formula  symmetry  system  functional  remark  result
a shorted capacitor of tetragonal (P4mm) BaTiO3 (001) between Ir(001) electrodes  -  17 cation planes thick, ending in TiO2, fcc Ir strained to fit the film, abrupt single-domain model  HSE06 band edges on the r2SCAN+rVV10 line-up  this method missed its lab check; carriers spilled into the film in r2SCAN+rVV10, so barriers and fields reflect a pinned band edge, not the interface  conduction-band offset from the electrode Fermi level (P away from the interface) 0.75 eV; n-type Schottky barrier with polarisation pointing towards the interface 0.05 eV; φ_Bp at the interface where P points from the electrode into the film 2.56 eV; hole barrier Φ_h at the interface with positive bound polarization charge 3.26 eV
the gas-phase dissociation CFI⁻ → CI + F⁻  -  -  ωB97M-V//ωB97X-D3(BJ)  not checked against measurements  ΔE of dissociation at 0 K 3.28 eV
clean alpha-Al2O3 (0001)  -  band of the rock of CH3 bonded to Si (the highest in wavenumber of 3 such; 3 modes per cell) at the reacting site after the step SiMe3(NMe2) → SiMe3* + NMe2*, 1.4 nm² surface cell  rev-vdW-DF2  such values missed their lab check in r2SCAN+rVV10; the product may have lower forms  intensity-weighted ⟨ν̃_harm⟩ 854 cm^-1
densified amorphous SiO2  -  reaction Si-O + H2O → Si-OH + H-O of one molecule with one Si-O bond, at one 1.65 Å bond picked for a low transition state, with the attacked Si bonded to 4 O, and the leaving O to 2 Si at an angle of 123° to the bond, with the molecule beside it, before it reacts  r2SCAN+rVV10  the glass is a bond-switching model  QTAIM charge of the attacked Si center 3.28 e; AIM charge on the departing oxygen atom -1.62 e; Bader charge on the O atom of the molecule -1.41 e; QTAIM charge of the transferred H atom 0.70 e
(11-22) twin boundary in TaN with the WC structure  -  -  DFT (PBEsol)  not checked against measurements  grain boundary energy 2.946 J/m²
amorphous In-Ga-Zn-O (In:Ga:Zn = 1:1:2)  -  Zn atom (bonded to 4 O; 2.85 Å from the defect) at an O vacancy holding one H (charge +1; as H on metal; the missing O was bonded to 1 In and 2 Zn; nearest metals Zn at 1.8 Å, Zn at 1.9 Å, In at 2.8 Å, Zn at 2.8 Å and Zn at 3.3 Å)  HSE06 on r2SCAN geometries  such values missed their lab check; a learned potential made the glass  ⁶⁷Zn quadrupole coupling constant (C_Q) -11.3 MHz
clean Si(001)-2×1 with +1.5% in-plane biaxial strain  -  reaction Si2H6(g) → SiH3* + SiH3* (dissociative adsorption; the two halves go to the two atoms of one dimer) at whichever two nearby dimer atoms give the lowest path (bare Si and bare Si), 2.44 nm² supercell  transition-state theory on rev-vdW-DF2//r2SCAN+rVV10  r2SCAN+rVV10 missed its lab check on barriers; a lower path may exist  log k (base 10, s⁻¹) referenced to the adsorbed state, T = 800 °C 10.0; log k (base 10, s⁻¹) referenced to the adsorbed state, T = 1000 °C 10.4
hydroxylated m-ZrO2(-111) surface (4.5 bridging OH/nm²)  -  reaction O-H* + HfCl4 → O-HfCl3* + HCl at a full inhibitor layer of acetylacetone (enol) (bound by Hacac + OH* → C5H7O2* + H2O; 3.0 per nm²), 10 Pa gas pressure, 1.33 nm² cell  transition-state theory on ωB97M-V//r2SCAN+rVV10  not checked against measurements; from a constrained structure, not a true saddle; with estimated vibrations  log10 of net reaction events per site per second at 150 °C, disregarding competing reactions 1.4; log10 of net reaction events per site per second at 250 °C, disregarding competing reactions 1.0; log10 of net reaction events per site per second at 350 °C, disregarding competing reactions 0.9
GaN  P6_3mc  intrinsic I_2 fault on the (0001) plane, 2% in-plane biaxial tension (strain)  LDA on r2SCAN geometries  not checked against measurements  planar fault energy 47.6 mJ/m²
isolated neutral Na–Bi diatomic system  -  lowest-energy state found, classical scattering from the repulsive branch, Na incident on Bi at rest, as a function of laboratory energy  scalar-relativistic r2SCAN  not checked against measurements  nuclear stopping cross section at 111 eV 79.4 eV Å²; nuclear stopping cross section at 333 eV 145 eV Å²; nuclear stopping cross section at 1110 eV 245 eV Å²; nuclear stopping cross section at 3330 eV 364 eV Å²
dissociative electron capture by gaseous NiClBr to give NiBr + Cl⁻  -  -  CCSD(T)//ωB97X-D3(BJ)  not checked against measurements  E_th (thermochemical, 0 K) 0.24 eV
Si–N bond cleavage in Si(NH2)3-N(CH3)2 (a cluster model of SiCN) by HF2⁻ in aqueous solution  -  associative attack at 1 molar etchant, with 3 more water molecules included explicitly  ωB97M-V/SMD//B3LYP-D4  this method missed its lab check  reactant-complex free energy at 25 °C, referenced to the free reactants 5.6 kJ/mol; ΔG‡(TS1) vs. separated reactants (Si–F formation, 25 °C) 21.0 kJ/mol; Gibbs free energy of the intermediate (adduct) relative to the separated reactants at 25 °C -25.7 kJ/mol; ΔG‡(TS2) with respect to the separated reactants for Si–N bond scission at 25 °C -15.9 kJ/mol; ΔG of the product complex vs. separated reactants (25 °C) -38.0 kJ/mol
gas-phase reaction WBr6 → WBr5 + Br  -  -  a collision-limit estimate on ωB97M(2)//PBE0-D3(BJ)  not checked against measurements; spin-orbit coupling is treated only roughly  log10(k∞,max/s⁻¹) at 200 °C 3.2; log10(k∞,max/s⁻¹) at 300 °C 5.7; log10(k∞,max/s⁻¹) at 400 °C 7.4
CuAu-ordered Ga0.5Al0.5As  -  N_As, atomically ordered alloy  HSE06 hybrid DFT  -  only stable charge state 0.00 e
gas-phase reaction Ir(acac)(CO)2 + H2 → IrH(CO)2 + Hacac  -  acac: acetylacetonato  r2SCAN-D4//PBE0-D3(BJ)  not checked against measurements; the saddle lies below the separated products; oxidative addition wasn't searched  single-step enthalpy barrier at 298 K from separated reactants 128.0 kJ/mol
clean TiN(100) surface  -  reaction MoO2Cl2 → MoO2Cl* + Cl* at a full inhibitor layer of benzotriazole (bound by benzotriazole → C6H4N3* + ½ H2; 5.0 per nm²), surface cell area 1.78 nm²  rev-vdW-DF2//r2SCAN+rVV10  not checked against measurements  ΔE_r for forming the adsorbed products from the non-interacting reactants 0.90 eV